Calculated properties

Formula; System; Theory; Remark; Result
β-Si3N4(0001) slab covered with 6.0 F/nm² and 6.0 NH/nm²; "etch step (*N)SiF3 + CH3F(g) → *N(CH3) + SiF4(g) (CH3F breaking the last Si-N back bond; once the site has reacted with 2 HF), lateral cell size: 1.50 nm²"; r²SCAN+rVV10; -; "Si-F distance at the transition state (a bond that the reaction forms) 1.69 Å; N-C distance at the transition state (a bond that the reaction forms) 2.50 Å; scissile F–C bond length in the transition structure 2.11 Å; scissile Si–N bond length in the transition structure 1.86 Å; lower limit for the imaginary reaction-coordinate frequency of the activated complex 407 cm⁻¹"
amorphous SiO2 surface with 4.1 fluorine atoms per square nanometer; etch step (*O)2SiF2 + NF3(g) → (*O)SiF3 + *ONF2 (NF3 breaking the Si-O back bond), Si center, neighbors before reaction F (1.56 Å), F (1.58 Å), O (1.60 Å) and O (1.61 Å), scission of the 1.61 Å bond, 1.45 nm² cell; r²SCAN+rVV10; "one patch of a glass that a learned potential made; one site of one small amorphous model; the surface is metastable, as it has a lower form"; "Si-F distance at the transition state (a bond that the reaction forms) 1.70 Å; O-N distance at the transition state (a bond that the reaction forms) 2.44 Å; scissile F–N bond length in the transition structure 2.33 Å; scissile Si–O bond length in the transition structure 1.71 Å; lower limit for the imaginary reaction-coordinate frequency of the activated complex 231 cm⁻¹"
H/Si(110) at a coverage of one H on every top-layer Si atom; etch step (*Si)(*SiH)2Si(NH2) + HF(g) → (*Si)(*SiH)SiF(NH2) + *SiH2 (HF breaking the Si-Si chain bond), lateral cell size: 1.25 nm²; r²SCAN+rVV10; -; "Si-F distance at the transition state (a bond that the reaction forms) 2.00 Å; Si-H distance at the transition state (a bond that the reaction forms) 1.70 Å; scissile F–H bond length in the transition structure 1.30 Å; scissile Si–Si bond length in the transition-state geometry 2.69 Å; lower limit for the imaginary reaction-coordinate frequency of the activated complex 872 cm⁻¹"